r2SCAN predicts that CrRuZn (#107) has a chromium 3d density of states at the Fermi energy per eV per chromium atom of 0.49, a ruthenium 4d density of states at the Fermi energy per eV per ruthenium atom of 0.41 and a zinc 3d density of states at the Fermi energy per eV per zinc atom of 0.007. r2SCAN gives Y2Pt4In3Ge (#115) an yttrium 4d density of states at the Fermi energy per eV per yttrium atom of 0.46, a platinum 5d density of states at the Fermi energy per eV per platinum atom of 0.17, an indium 5s density of states at the Fermi energy per eV per indium atom of 0.037, an indium 5p density of states at the Fermi energy per eV per indium atom of 0.26, a germanium 4s density of states at the Fermi energy per eV per germanium atom of 0.015 and a germanium 4p density of states at the Fermi energy per eV per germanium atom of 0.23. r2SCAN predicts that AgIr2O6 (#162) has a silver 4d density of states at the Fermi energy per eV per silver atom of 0.38, an iridium 5d density of states at the Fermi energy per eV per iridium atom of 0.86 and an oxygen 2p density of states at the Fermi energy per eV per oxygen atom of 0.30. r2SCAN predicts that MgNi6Ga5 (#65) has a nickel 3d density of states at the Fermi energy per eV per nickel atom of 0.52, a gallium 4s density of states at the Fermi energy per eV per gallium atom of 0.049 and a gallium 4p density of states at the Fermi energy per eV per gallium atom of 0.26. r2SCAN predicts that Mg7Sb (#225) has an antimony 5s density of states at the Fermi energy per eV per antimony atom of 0.018 and an antimony 5p density of states at the Fermi energy per eV per antimony atom of 0.39. r2SCAN predicts that Ca2Ni17 (#166) has a calcium 3d density of states at the Fermi energy per eV per calcium atom of 0.12 and a nickel 3d density of states at the Fermi energy per eV per nickel atom of 0.94. r2SCAN predicts that Pd5Cu4Au (P4/mmm) has a palladium 4d density of states at the Fermi energy per eV per palladium atom of 0.57, a copper 3d density of states at the Fermi energy per eV per copper atom of 0.48 and a gold 5d density of states at the Fermi energy per eV per gold atom of 0.25. r2SCAN gives RhZnGa2 (Cmcm) a rhodium 4d density of states at the Fermi energy per eV per rhodium atom of 0.56, a zinc 3d density of states at the Fermi energy per eV per zinc atom of 0.015, a gallium 4s density of states at the Fermi energy per eV per gallium atom of 0.042 and a gallium 4p density of states at the Fermi energy per eV per gallium atom of 0.40. r2SCAN predicts that Ni2FeGa (#123) has a nickel 3d density of states at the Fermi energy per eV per nickel atom of 0.27, an iron 3d density of states at the Fermi energy per eV per iron atom of 0.57, a gallium 4s density of states at the Fermi energy per eV per gallium atom of 0.036 and a gallium 4p density of states at the Fermi energy per eV per gallium atom of 0.26. r2SCAN predicts that Sc5BSe4 (#87) has a scandium 3d density of states at the Fermi energy per eV per scandium atom of 0.66, a boron 2p density of states at the Fermi energy per eV per boron atom of 0.080 and a selenium 4p density of states at the Fermi energy per eV per selenium atom of 0.044. r2SCAN gives Zr5CS5 (#12) a zirconium 4d density of states at the Fermi energy per eV per zirconium atom of 0.50, a carbon 2p density of states at the Fermi energy per eV per carbon atom of 0.047 and a sulfur 3p density of states at the Fermi energy per eV per sulfur atom of 0.070. r2SCAN gives Sc3MgAg (#63) a scandium 3d density of states at the Fermi energy per eV per scandium atom of 0.82 and a silver 4d density of states at the Fermi energy per eV per silver atom of 0.072. r²SCAN+rVV10 gives Ti4SnTe8 (#166) a titanium 3d density of states at the Fermi energy per eV per titanium atom of 1.46, a tin 5s density of states at the Fermi energy per eV per tin atom of 0.027, a tin 5p density of states at the Fermi energy per eV per tin atom of 0.14, a tellurium 5s density of states at the Fermi energy per eV per tellurium atom of 0.009 and a tellurium 5p density of states at the Fermi energy per eV per tellurium atom of 0.12. r2SCAN predicts that Zr6CoAl2 (#189) has a zirconium 4d density of states at the Fermi energy per eV per zirconium atom of 1.07, a cobalt 3d density of states at the Fermi energy per eV per cobalt atom of 0.57 and an aluminum 3p density of states at the Fermi energy per eV per aluminum atom of 0.37. r2SCAN predicts that Zr6Fe2Al (#71) has a zirconium 4d density of states at the Fermi energy per eV per zirconium atom of 1.05, an iron 3d density of states at the Fermi energy per eV per iron atom of 0.62 and an aluminum 3p density of states at the Fermi energy per eV per aluminum atom of 0.34. r2SCAN gives Pd3S4 (#227) a palladium 4d density of states at the Fermi energy per eV per palladium atom of 0.25 and a sulfur 3p density of states at the Fermi energy per eV per sulfur atom of 0.26. r2SCAN gives Ba2Pd6ZnB (#166) a barium 5d density of states at the Fermi energy per eV per barium atom of 0.28, a palladium 4d density of states at the Fermi energy per eV per palladium atom of 0.14, a zinc 3d density of states at the Fermi energy per eV per zinc atom of 0.010 and a boron 2p density of states at the Fermi energy per eV per boron atom of 0.60. r²SCAN+rVV10 predicts that La6Bi3SbSe2 (#12) has a selenium 4p density of states at the Fermi energy per eV per selenium atom of 0.044. r2SCAN gives CaAu3Ga (Pa-3) a calcium 3d density of states at the Fermi energy per eV per calcium atom of 0.37, a gold 5d density of states at the Fermi energy per eV per gold atom of 0.053, a gallium 4s density of states at the Fermi energy per eV per gallium atom of 0.070 and a gallium 4p density of states at the Fermi energy per eV per gallium atom of 0.38. r²SCAN+rVV10 predicts that Y4SiTe3 (#65) has an yttrium 4d density of states at the Fermi energy per eV per yttrium atom of 0.65, a silicon 3p density of states at the Fermi energy per eV per silicon atom of 0.090, a tellurium 5s density of states at the Fermi energy per eV per tellurium atom of 0.004 and a tellurium 5p density of states at the Fermi energy per eV per tellurium atom of 0.077. r2SCAN predicts that antiperovskite Ti3TlC has a titanium 3d density of states at the Fermi energy per eV per titanium atom of 0.92, a thallium 6s density of states at the Fermi energy per eV per thallium atom of 0.00, a thallium 6p density of states at the Fermi energy per eV per thallium atom of 0.023 and a carbon 2p density of states at the Fermi energy per eV per carbon atom of 0.031. r2SCAN predicts that Ba3SrTe2O9 (#164) has a barium 5d density of states at the Fermi energy per eV per barium atom of 0.00, a strontium 4d density of states at the Fermi energy per eV per strontium atom of 0.003, a tellurium 5s density of states at the Fermi energy per eV per tellurium atom of 0.019, a tellurium 5p density of states at the Fermi energy per eV per tellurium atom of 0.008 and an oxygen 2p density of states at the Fermi energy per eV per oxygen atom of 0.009. r2SCAN predicts that La5Mg4Al (#123) has a lanthanum 5d density of states at the Fermi energy per eV per lanthanum atom of 1.07, a lanthanum 4f density of states at the Fermi energy per eV per lanthanum atom of 0.11 and an aluminum 3p density of states at the Fermi energy per eV per aluminum atom of 0.55. r2SCAN gives Ni3ZrS3 (#148) a nickel 3d density of states at the Fermi energy per eV per nickel atom of 0.34, a zirconium 4d density of states at the Fermi energy per eV per zirconium atom of 0.16 and a sulfur 3p density of states at the Fermi energy per eV per sulfur atom of 0.12. r2SCAN predicts that Zr6P2N (#12) has a zirconium 4d density of states at the Fermi energy per eV per zirconium atom of 0.71, a phosphorus 3p density of states at the Fermi energy per eV per phosphorus atom of 0.058 and a nitrogen 2p density of states at the Fermi energy per eV per nitrogen atom of 0.062. r2SCAN predicts that VRhPdZn (#99) has a vanadium 3d density of states at the Fermi energy per eV per vanadium atom of 0.95, a rhodium 4d density of states at the Fermi energy per eV per rhodium atom of 0.31, a palladium 4d density of states at the Fermi energy per eV per palladium atom of 0.20 and a zinc 3d density of states at the Fermi energy per eV per zinc atom of 0.008. r2SCAN gives YTi4Ir5 (P4/mmm) an yttrium 4d density of states at the Fermi energy per eV per yttrium atom of 0.25, a titanium 3d density of states at the Fermi energy per eV per titanium atom of 1.02 and an iridium 5d density of states at the Fermi energy per eV per iridium atom of 0.62. r2SCAN gives ZrTi2Co9 (#166) a zirconium 4d density of states at the Fermi energy per eV per zirconium atom of 0.74, a titanium 3d density of states at the Fermi energy per eV per titanium atom of 0.88 and a cobalt 3d density of states at the Fermi energy per eV per cobalt atom of 0.97. r2SCAN gives La2NiAgC (#123) a lanthanum 5d density of states at the Fermi energy per eV per lanthanum atom of 1.09, a lanthanum 4f density of states at the Fermi energy per eV per lanthanum atom of 0.11, a nickel 3d density of states at the Fermi energy per eV per nickel atom of 0.73, a silver 4d density of states at the Fermi energy per eV per silver atom of 0.070 and a carbon 2p density of states at the Fermi energy per eV per carbon atom of 0.30. r2SCAN gives Mg2Rh5GeB2 (#127) a rhodium 4d density of states at the Fermi energy per eV per rhodium atom of 0.27, a germanium 4s density of states at the Fermi energy per eV per germanium atom of 0.004, a germanium 4p density of states at the Fermi energy per eV per germanium atom of 0.12 and a boron 2p density of states at the Fermi energy per eV per boron atom of 0.083. r2SCAN gives SrRuO3 (R-3c) a strontium 4d density of states at the Fermi energy per eV per strontium atom of 0.022, a ruthenium 4d density of states at the Fermi energy per eV per ruthenium atom of 0.74 and an oxygen 2p density of states at the Fermi energy per eV per oxygen atom of 0.11. r2SCAN gives Sc4InGeN2 (#187) a scandium 3d density of states at the Fermi energy per eV per scandium atom of 0.67, an indium 5s density of states at the Fermi energy per eV per indium atom of 0.041, an indium 5p density of states at the Fermi energy per eV per indium atom of 0.27, a germanium 4s density of states at the Fermi energy per eV per germanium atom of 0.012, a germanium 4p density of states at the Fermi energy per eV per germanium atom of 0.18 and a nitrogen 2p density of states at the Fermi energy per eV per nitrogen atom of 0.022.